Simulation summary

With r2SCAN+rVV10, we obtain for rhombohedral RuBe₃AlB in R3m a calculated density of 5.18 g/cm³, an energy above the convex hull of competing phases of -30 meV atom⁻¹ and an E_coh per atom of 5.16 eV/atom.
Calculations on Pd3AgH4 in Pbam with r2SCAN yield a calculated density of 9.21 g/cm³, an E_coh per atom of 3.13 eV/atom and an electronic DOS g(E_F) of 0.133 per eV per atom.
Calculations on tetragonal NaLiTlBi in P4/nmm with r2SCAN yield a calculated density of 7.22 g/cm³, an energy above the convex hull of competing phases of -6 meV atom⁻¹ and an E_coh per atom of 2.17 eV/atom.
Calculations on hexagonal Lu₃ZrN₄ in P6₃/mmc with r2SCAN yield a calculated density of 10.80 g/cm³, an energy above the convex hull of competing phases of 49 meV atom⁻¹, an E_coh per atom of 6.74 eV/atom and an electronic DOS g(E_F) of 0.08 per eV per atom.
Calculations on tetragonal Nb₂VGa₂ in P4/mbm with r2SCAN+rVV10 yield a calculated density of 7.86 g/cm³, an energy above the convex hull of competing phases of 51 meV atom⁻¹, an E_coh per atom of 5.24 eV/atom and an electronic DOS g(E_F) of 0.42 per eV per atom.
Calculations on hexagonal ordered K₀.₂₅Na₀.₇₅Si₂ in P6/mmm with r2SCAN yield a calculated density of 2.05 g/cm³, an energy above the convex hull of competing phases of 155 meV atom⁻¹, an E_coh per atom of 3.36 eV/atom and an electronic DOS g(E_F) of 0.40 per eV per atom.
With PBEsol, we obtain for Cu2Ga4Bi in I4/mmm a calculated density of 8.36 g/cm³, an energy above the convex hull of competing phases of 59 meV atom⁻¹ and an electronic DOS g(E_F) of 0.30 per eV per atom.
With r2SCAN, we obtain for monoclinic Ba₃SrGa₄Al₂O₁₂Te in Cm a calculated density of 4.18 g/cm³, an energy above the convex hull of competing phases of 28 meV atom⁻¹ and an E_coh per atom of 5.40 eV/atom.